gaseous AsH(NEtMe)2⁺, doublet, cation of: bis(ethylmethylamino)arsine by ωB97X-D3(BJ) => As–H interatomic distance (central atom to ligand) 1.521 Å, minimum As–N distance between central atom and ligand 1.763 Å, longest As(center)–N(ligand) distance 1.957 Å, smallest H–As–N bond angle 88 °, largest hydrogen–arsenic–nitrogen bond angle 100 °, θ(N–As–N) 103 °